Simulation summary

compound  system  method  remark  initial-state Zn 1s binding energy relative to the average for zinc in the defect-free film [eV]  defect-induced initial-state shift in the Zn 1s binding energy of the same atom [eV]
amorphous InGaZnO4 (cooled at 270 K/ps)  Zn atom (bonded to 4 O; 3.28 Å from the defect) at an O vacancy (charge 0; the missing O was bonded to 1 In and 2 Ga; nearest metals Ga at 1.7 Å, In at 2.0 Å, Ga at 2.1 Å, Ga at 3.0 Å and Zn at 3.3 Å)  r2SCAN  not checked against measurements; a learned potential made the glass; with the core hole its sign may differ  0.10  -0.14